chlorine at the site of an oxygen dangling bond backed by one Si near the a-SiO2/ML MoS2 interface, a-SiO2 side of interface 1, d = 0.5 Å by HISS (remark: one site in one model; not checked against measurements) => passivation reaction energy (negative if exothermic) exchanging atoms with Cl2 molecules and O2 molecules (Fermi level at mid-gap of monolayer MoS2) -0.73 eV
chlorine at the site of an oxygen dangling bond backed by one Hf near the a-HfO2/ML MoS2 interface, a-HfO2 side of interface 1, d = 2.0 Å by HSE06+D3(BJ) (remark: one site in one model; not checked against measurements) => passivation reaction energy (negative if exothermic) exchanging atoms with Cl2 molecules and O2 molecules (Fermi level at mid-gap of monolayer MoS2) -1.48 eV